Computed values

Formula; Space group; Method; Remark; Theoretical energy gap [eV]; measured
Ge2Hf5O20Si3; I-4; HSE; -; 6.48; -
Ba4SrAu2O8; I4/mmm; HSE; -; 2.79; -
SiC (carborundum); I-43d; GW (G₀W₀@r2SCAN); -; 1.53; SiC (hexagonal, c = 1.5117 nm, P63mc): band gap 2.86 eV (300 K)
Ag4AlPd5; Cmmm; r²SCAN; -; 0.00; -
LaAgBiSb3O11; P23; HSE; -; 2.16; -
B2Cu3InO6; R-3; HSE; -; 2.25; -
CdCuNaSe4Si; I-4; HSE; -; 2.11; -
Ga6In7P14Sb; R3; r2SCANh; -; 1.45; -
Cs2S8Ta3Te4W3; Pmm2; r²SCAN; -; 0.00; -
CuO2Tm; Pnnm; HSE; 4f levels left out; 3.35; -
Ca2Cu19Li8; P-3m1; r2SCAN+rVV10; -; 0.00; -
Bi2Cd7Mg16Te23; P1; HSEsol; -; 1.60; -
BrCdCl2Rb; P4/mbm; HSE; -; 3.17; -
AlLuS2Te; R-3m; HSE06+D3; -; 2.76; -
CaHfN6W2; C2/c; HSE; -; 2.87; -
In15IrMo8O48; Fmm2; r2SCANh; -; 0.96; -
Ba3CaO12Ti4; Im-3m; HSE; -; 3.26; -
O6TiW2; P4_2/mnm; r²SCAN; -; 0.00; -
As9Bi7O23; P1; r2SCAN+rVV10; -; 2.42; -
GaOsO4; C2/m; r²SCAN; -; 0.43; -
BeMgNaScSe5Zn; P1; HSE; -; 2.33; -
C2CuN4Sm; R-3m; HSE; 4f levels left out; 2.92; -
Ag2CsS3SeV; P1; r2SCAN+rVV10; -; 0.43; -
RuNbO4; P21/c; r2SCANh; -; 0.75; -